DFT results

Task: estimate the r²SCAN result for BaMoN3 (C2/m).
Answer: Mo NQCC (absolute value) 5.75 MHz and highest pure quadrupole resonance frequency of molybdenum 1.60 MHz

Q: What does r²SCAN give for Sc4Ru5In (P4/mmm, no. 123)?
A: The imaginary part of the dielectric constant due to interband transitions at 3 eV is 12 and the imaginary part of the dielectric constant due to interband transitions at 5 eV is 12.

Task: estimate the r2SCAN+rVV10 result for Rb7Th2P6Se21 (P-1, no. 2).
Answer: average partial charge on rubidium by Bader partitioning 0.83 e, average partial charge on thorium by Bader partitioning 2.24 e, average partial charge on phosphorus by Bader partitioning 0.49 e and average partial charge on selenium by Bader partitioning -0.63 e

Q: What does r²SCAN give for V2B (I4/mcm, no. 140)?
A: The product of resistivity and electron mean free path along the least favourable axis is 14.4 ×10⁻¹⁶ Ω m².

Q: What does r2SCAN+rVV10 give for BaGaBi2 (P4/mmm, no. 123)?
A: The average partial charge on barium by Bader partitioning is 1.15 e, the average partial charge on gallium by Bader partitioning is -0.10 e and the average partial charge on bismuth by Bader partitioning is -0.53 e.

Q: What does r2SCAN+rVV10 give for C17H16Br2N2 (P-1, no. 2)?
A: The average partial charge on carbon by Bader partitioning is 0.10 e, the average partial charge on hydrogen by Bader partitioning is 0.04 e, the average partial charge on nitrogen by Bader partitioning is -1.11 e and the average partial charge on bromine by Bader partitioning is -0.11 e.

Q: What does r2SCAN+rVV10 give for La6Ge2AsTe3 (C2/m, no. 12)?
A: The calculated band gap is 0.00 eV.

Task: estimate the r2SCAN+U+rVV10 result for NH4Fe(HCO2)Cl2 (C2/c, no. 15).
Answer: pressure derivative of the band gap -15.5 meV/GPa, calculated slope of Eg versus the natural logarithm of volume 0.33 eV, calculated volume deformation potential of the minimum direct band gap 0.30 eV, slope of ln(magnetic moment) vs. ln(volume) 0.00 and bulk modulus −V(∂P/∂V) 21.3 GPa

Task: estimate the r2SCAN shifted to the HSE06 gap result for Na2InPuF8 (Pmmm, no. 47).
Answer: na(589 nm) 1.55, refractive index for 589 nm light polarised parallel to the b-axis 1.50 and refractive index at 589 nm for light polarized along c 1.55

Task: estimate the r²SCAN result for La6Al2Ge (P-62m, no. 189).
Answer: elastic stiffness C11 61.9 GPa, elastic stiffness C12 32.4 GPa, elastic stiffness C13 31.2 GPa, elastic stiffness C33 58.7 GPa and elastic stiffness C44 19.0 GPa

Task: estimate the r²SCAN result for NaAg5Cl6 (C2/m, no. 12).
Answer: energy separation ΔE to the next valence band 0.00 eV

Task: estimate the r2SCAN+rVV10 result for Sc(NH3)Br3 (P-1, no. 2).
Answer: formation energy relative to the convex hull 0.0 meV/atom, E_coh 3.79 eV per atom and crystal density 3.28 g cm⁻³

Q: What does r²SCAN give for MnCu5Sn2 (P4/mmm)?
A: The smallest copper–copper separation d_min is 2.66 angstrom, the Cu–Sn nearest-neighbor distance is 2.66 angstrom and the Mn–Cu nearest-neighbor distance is 2.72 angstrom.

Q: What does r²SCAN give for Sc2PdIn8 (P4/mmm, no. 123)?
A: The ⟨V_Bader⟩(Sc) is 13.3 Å^3, the ⟨V_Bader⟩(Pd) is 20.9 Å^3 and the ⟨V_Bader⟩(In) is 24.8 Å^3.

Q: What does r²SCAN give for Ta4V2Si5 (Ibam, no. 72)?
A: The reflectivity at 450 nm is 49 %, the reflectivity at 550 nm is 48 %, the reflectivity at 633 nm is 51 % and the reflectivity at 650 nm is 52 %.

Task: estimate the r2SCAN+rVV10 result for C16H20O3 (P-1, no. 2).
Answer: formation energy relative to the convex hull 151 meV/atom, E_coh 4.79 eV per atom and crystal density 1.31 g cm⁻³